| Crystal | Theory | Rhodium–carbon bond length in the adsorbate [Å] |
|---|---|---|
| Rh(CH3C(O)CHC(CH2)O)(CO)2 adsorbed on Rh(211) | rev-vdW-DF2 | 2.01 |